| crystal | case | theory | remark | E_ads (negative for stable adsorption) [eV] |
|---|---|---|---|---|
| SiH3(NiPr2) adsorbed on bare GaAs(110) | coverage 0.74 per nm², intact | rev-vdW-DF2//r²SCAN+rVV10 | the same calculation in r2SCAN+rVV10 missed its lab check | -0.71 |